Ge-Si oxidation reaction of GeH(SiH<sub>3</sub>)<sub>2</sub>-SiH<sub>3</sub> (a molecular model of SiGe) with aqueous peroxyacetic acid, one-step oxidation pathway at c<sub>etchant</sub> = 1 M, model with 3 additional explicit H₂O / ωB97M-V/SMD//B3LYP-D4 (remark: this method missed its lab check; ωB97M-V's barriers for Ge and SiGe are far above those from measured etch rates) / zero-point energy contribution to the Gibbs free energy of activation at 25 °C: -0.8 kJ/mol / thermal contribution to the activation enthalpy (excluding zero-point energy) at 25 °C: -0.8 kJ/mol